At the hybrid DFT (HSE06) level, Ca₂H₃Br (No. 164) shows a formation energy of -1.0 eV per atom.
At the N12 level, NaScBi2O6 (R3) (remark: doubtful: it includes the strain energy of another functional's geometry) shows a formation energy of -1.7 eV per atom.
According to DFT (PBEsol), inverse Heusler AlFeMn₂ (No. 216) (remark: doubtful) has a formation energy of -0.2 eV per atom.
According to DFT-LDA, Au₄PtNi₃ (No. 166) (remark: doubtful: it includes the strain energy of another functional's geometry) has a formation energy of 0.2 eV per atom.
According to hybrid DFT (HSE06), ZnMnSi (No. 139) (remark: doubtful) has a formation energy of 0.2 eV per atom.
According to MS1, Ir3Ge (I4/mcm) has a formation energy of -0.1 eV per atom.
At the DFT-LDA level, Y₄Ga₃Zn (No. 44) (remark: doubtful: it includes the strain energy of another functional's geometry) shows a formation energy of -0.3 eV per atom.
At the RPA@r2SCAN level, SnInAg₂Sb₂ (No. 160) (remark: doubtful: it includes the strain energy of another functional's geometry) shows a formation energy of 0.1 eV per atom.